Simulation summary

SG4 gives Ag2 Li1 Se4 Ta1 (space group No. 82) (uniaxially strained by -1.5% along [100]) (remark: doubtful) a hole mass (harmonic mean over directions) of 0.803 m_e. Measurements on unstrained GeSe2 (P21/c) find a band gap of 2.5 eV (crystalline). HISS predicts that germanium diselenide (space group No. 122) (-1.5% biaxial strain parallel to (110)) has a calculated smallest direct gap of 3.223 eV. OFR2 gives Co3 Ni2 Ru5 (space group No. 38) (Amm2 site ordering, fraction of unlike pairs = 50%) a spin polarisation near the Fermi level of -5.56 % and a largest spin moment on one atom of 1.178 μB. r²SCAN predicts that Cd1 In1 Sb1 Se1 (space group No. 160) has a volume of 32.2 Å³ per atom. HSE predicts that Hg2 Mg1 Te4 Zn1 (space group No. 121) has a volume of 33.3 Å³ per atom. rigid-ion Morse (force field) predicts that Mg2Zn5O7 (space group Imm2) (Imm2 order with 43% unlike pairs) has an energy relative to the Imm2 order with 29% unlike pairs of -0.146 meV/atom. LDA gives Al1 In2 P3 (space group No. 139) a volume of 18.7 Å³ per atom. HISS+SOC predicts that Ag2 Au1 Ni1 (space group No. 123) (at 3 GPa) (remark: doubtful: the average over energy may be far from the value at the Fermi level itself, and can even change the other way) has a density of states within about 0.2 eV of the Fermi level of 0.293 states/eV per atom. GGA-PBEsol gives Co1 Cr3 (space group No. 223) (uniaxially strained by -1.6% along [001]) a density of 8.265 g/cm³, a mean distance to the nearest neighbour of 2.266 Å, a shortest distance from Co to its first shell of neighbours of 2.450 Å, a longest distance from Co to its first shell of neighbours of 2.485 Å and a mean transverse strain of 0.389 %. mBEEF gives Ga2 Nb1 O8 Ta1 (space group No. 65) (at 6 GPa) a calculated smallest direct gap of 2.324 eV. LDA gives Cd1 Se2 Te2 Zn3 (space group No. 160) a mean electron mass of 0.06 electron masses. MACE-MPA-0 (machine-learned potential) predicts that Si10 Ta1 V2 W2 (space group No. 139) has a volume of 13.4 Å³ per atom. HSE gives Ir1 P1 Sb1 (space group No. 14) an energy of formation of -0.75 eV per atom. r2SCAN+D3(BJ) predicts that S1 Se7 Sn3 Zr1 (space group No. 156) has an energy of formation of -0.74 eV per atom. GGA-PBEsol gives Ti2 Tl3 (space group No. 43) a volume of 20.8 Å³ per atom. PET-MAD-S 1.6 (machine-learned potential) gives BaZnGa2Ge (space group I-4m2) a bulk modulus of 52 GPa. r2SCAN+D3(BJ) predicts that Mo2 S1 Se3 (space group No. 156) has a shear modulus (Hill average) of 38.05 GPa, a Young's modulus (Hill average) of 92.58 GPa, an elastic constant C11 of 197.9 GPa, an elastic constant C12 of 49.03 GPa and an elastic constant C13 of 11.70 GPa. GGA-PBEsol gives Cu1 Ga2 Te4 (space group No. 121) (initial structure Fmm2) a density of states within about 0.2 eV of the Fermi level of 0.466 states/eV per atom, a shear modulus (Hill average) of 15.88 GPa, a Young's modulus (Hill average) of 41.72 GPa, an elastic constant C11 of 52.69 GPa, an elastic constant C12 of 32.81 GPa and an elastic constant C13 of 28.96 GPa. MACE-MPA-0 (machine-learned potential) predicts that Ca1 Cd2 O3 (space group No. 65) (remark: without LO-TO splitting) has a top optical phonon of 548 cm⁻¹. GGA-PBEsol predicts that Ag3 Al2 In1 Se6 (space group No. 24) has a hole mass (harmonic mean over directions) of 0.238 m_e and an energy relative to the I-4 order of 0.488 meV/atom. PET-OMAD-S (machine-learned potential) predicts that SrNiSO6 (space group P312) (+1% biaxial strain in the (0001) plane) has a volume of 11.5 Å³ per atom. PET-OMat-S (machine-learned potential) gives ReNi5Al (space group P4/mmm) a shear modulus (Hill average) of 65.13 GPa, a Young's modulus (Hill average) of 173.4 GPa, an elastic constant C11 of 237.0 GPa, an elastic constant C12 of 166.4 GPa, an elastic constant C13 of 144.4 GPa and an elastic constant C33 of 185.4 GPa. MN12-SX gives Al1 Cr1 Hf1 Ru1 (space group No. 216) (up-up-down-down spin configuration) a largest spin moment on one atom of 3.179 μB. GGA-PBEsol predicts that Ag7Ga (space group Pmmm) has a volume of 16.5 Å³ per atom. MACE-MPA-0 (machine-learned potential) gives Hf2 Mn3 Pt3 (space group No. 47) a volume of 15.6 Å³ per atom. PBEsol+DMFT predicts that Co5 Mo2 Pt1 (space group No. 38) has a largest lasting moment of a d shell in the paramagnet of 0.362 μB, a largest instantaneous moment of a d shell of 1.782 μB and a mass enhancement of the quasiparticles of 1.591. r2SCAN+D3(BJ) gives N3 O1 Ta1 Y2 (space group No. 71) (at 5 GPa) a calculated band gap of 0.50 eV. Stillinger-Weber (force field) predicts that Cd7 Hg1 Se7 Te1 (space group No. 156) (remark: without LO-TO splitting) has a top optical phonon of 255 cm⁻¹. r²SCAN gives Cu1 Hf1 In1 Pt1 (space group No. 216) an elastic constant C44 of 80.19 GPa and a Poisson's ratio (Hill average) of 0.384. DD-RSH-CAM gives C3H12AlN (space group R3m) (at 3 GPa) a calculated smallest direct gap of 8.863 eV. PET-OMAD-S (machine-learned potential) gives C1 Hf3 N2 Nb1 (space group No. 44) (uniaxially strained by -0.5% along [001]) a volume of 12.9 Å³ per atom. rVV10 predicts that C20Cl14N4 (space group P-1) (at 3 GPa) has a mean electron mass of 1.61 electron masses.